Nb₂B₃ (No. 63) by TASK (remark: not checked against measurements) => Sharvin conductance per unit area through the (111) plane 0.728 ×10¹⁵ S/m², mean ballistic G/A, averaged over all planes 0.693 ×10¹⁵ S/m²
Pd2In (Pnma), r2SCAN structure, axes b < a < c by r2SCAN+SOC => Sharvin conductance per unit area through the (001) plane 0.661 ×10¹⁵ S/m², Sharvin conductance per unit area through the (100) plane 0.424 ×10¹⁵ S/m², Sharvin conductance per unit area through the (010) plane 0.597 ×10¹⁵ S/m², Sharvin conductance per unit area through the (110) plane 0.543 ×10¹⁵ S/m², Sharvin conductance per unit area through the (101) plane 0.491 ×10¹⁵ S/m², Sharvin conductance per unit area through the (011) plane 0.651 ×10¹⁵ S/m²